Calculated properties

With a collision-limit estimate on PBE0-D3(BJ), we obtain for the gas-phase reaction Pt(CO)3(PF3) → Pt(CO)3 + PF3 (remark: not checked against measurements) a log10(k∞,max/s⁻¹) at 200 °C of 9.7, a log10(k∞,max/s⁻¹) at 300 °C of 11.3 and a log10(k∞,max/s⁻¹) at 400 °C of 12.3.
Calculations on the gas-phase reaction PMe2(NiPr2) → PMe2 + NiPr2 with a collision-limit estimate on CCSD(T)//PBE0-D3(BJ) (remark: not checked against measurements) yield a log10(k∞,max/s⁻¹) at 200 °C of -11.0, a log10(k∞,max/s⁻¹) at 300 °C of -5.6 and a log10(k∞,max/s⁻¹) at 400 °C of -1.7.
With a collision-limit estimate on r2SCAN-D4//PBE0-D3(BJ), we obtain for the gas-phase reaction Ga(MeCp)3 → Ga(MeCp)2 + MeCp (remark: not checked against measurements) a log10(k∞,max/s⁻¹) at 200 °C of -3.8, a log10(k∞,max/s⁻¹) at 300 °C of 0.6 and a log10(k∞,max/s⁻¹) at 400 °C of 3.6.
With a collision-limit estimate on r2SCAN-D4//PBE0-D3(BJ), we obtain for the gas-phase reaction AlF3(OMe2) → AlF3 + Me2O (remark: not checked against measurements) a log10(k∞,max/s⁻¹) at 200 °C of 1.1, a log10(k∞,max/s⁻¹) at 300 °C of 3.9 and a log10(k∞,max/s⁻¹) at 400 °C of 5.9.
With a collision-limit estimate on ωB97M-V//PBE0-D3(BJ), we obtain for the gas-phase reaction RhCp(CO)2 → RhCp(CO) + CO (remark: not checked against measurements; a ground state's spin is unsure) a log10(k∞,max/s⁻¹) at 200 °C of -5.1, a log10(k∞,max/s⁻¹) at 300 °C of -1.1 and a log10(k∞,max/s⁻¹) at 400 °C of 1.8.
Calculations on the gas-phase reaction SiMe3(OEt) → SiMe2(OEt) + Me with a collision-limit estimate on r2SCAN-D4//PBE0-D3(BJ) (remark: not checked against measurements) yield a log10(k∞,max/s⁻¹) at 200 °C of -20.8, a log10(k∞,max/s⁻¹) at 300 °C of -13.8 and a log10(k∞,max/s⁻¹) at 400 °C of -9.0.
Calculations on the gas-phase reaction Li(hfac) → Li + hfac (hfac: hexafluoroacetylacetonato) with a collision-limit estimate on ωB97M-V//PBE0-D3(BJ) (remark: not checked against measurements) yield a log10(k∞,max/s⁻¹) at 200 °C of -41.3, a log10(k∞,max/s⁻¹) at 300 °C of -31.0 and a log10(k∞,max/s⁻¹) at 400 °C of -23.8.
With a collision-limit estimate on PBE0-D3(BJ), we obtain for the gas-phase reaction Cu(dmp) → Cu + dmp (dmp: 3-dimethylaminopropyl) (remark: not checked against measurements) a log10(k∞,max/s⁻¹) at 200 °C of -7.7, a log10(k∞,max/s⁻¹) at 300 °C of -3.4 and a log10(k∞,max/s⁻¹) at 400 °C of -0.3.
With a collision-limit estimate on ωB97M-V//PBE0-D3(BJ), we obtain for the gas-phase reaction As(SiMe3)Cl2 → AsCl2 + SiMe3 (remark: not checked against measurements) a log10(k∞,max/s⁻¹) at 200 °C of -10.5, a log10(k∞,max/s⁻¹) at 300 °C of -5.4 and a log10(k∞,max/s⁻¹) at 400 °C of -1.7.
Calculations on the gas-phase reaction GeCl3I → GeCl2I + Cl with a collision-limit estimate on PBE0-D3(BJ) (remark: not checked against measurements) yield a log10(k∞,max/s⁻¹) at 200 °C of -21.0, a log10(k∞,max/s⁻¹) at 300 °C of -14.2 and a log10(k∞,max/s⁻¹) at 400 °C of -9.5.
With a collision-limit estimate on ωB97M-V//PBE0-D3(BJ), we obtain for the gas-phase reaction LaCl2I → LaCl2 + I (remark: not checked against measurements) a log10(k∞,max/s⁻¹) at 200 °C of -25.4, a log10(k∞,max/s⁻¹) at 300 °C of -18.1 and a log10(k∞,max/s⁻¹) at 400 °C of -13.0.
With a collision-limit estimate on ωB97M-V//PBE0-D3(BJ), we obtain for the gas-phase reaction [GaHMe2]2 → 2 GaHMe2 (remark: not checked against measurements) a log10(k∞,max/s⁻¹) at 200 °C of 9.0, a log10(k∞,max/s⁻¹) at 300 °C of 10.8 and a log10(k∞,max/s⁻¹) at 400 °C of 12.0.
Calculations on the gas-phase reaction [Pb(NEtMe)2]2 → 2 Pb(NEtMe)2 with a collision-limit estimate on PBE0-D3(BJ) (remark: not checked against measurements) yield a log10(k∞,max/s⁻¹) at 200 °C of 5.5, a log10(k∞,max/s⁻¹) at 300 °C of 8.0 and a log10(k∞,max/s⁻¹) at 400 °C of 9.8.
Calculations on the gas-phase reaction Cu(C5Me5)2 → Cu(C5Me5) + C5Me5 with a collision-limit estimate on ωB97M(2)//PBE0-D3(BJ) (remark: not checked against measurements; the functionals disagree widely) yield a log10(k∞,max/s⁻¹) at 200 °C of -6.8, a log10(k∞,max/s⁻¹) at 300 °C of -2.1 and a log10(k∞,max/s⁻¹) at 400 °C of 1.2.
With a collision-limit estimate on ωB97M-V//PBE0-D3(BJ), we obtain for the gas-phase reaction MgCp2(NH2Me) → MgCp2 + MeNH2 (remark: not checked against measurements) a log10(k∞,max/s⁻¹) at 200 °C of 12.2.
With a collision-limit estimate on ωB97M(2)//PBE0-D3(BJ), we obtain for the gas-phase reaction SiF3(OEt) → SiF2(OEt) + F (remark: not checked against measurements) a log10(k∞,max/s⁻¹) at 200 °C of -56.9, a log10(k∞,max/s⁻¹) at 300 °C of -43.8 and a log10(k∞,max/s⁻¹) at 400 °C of -34.6.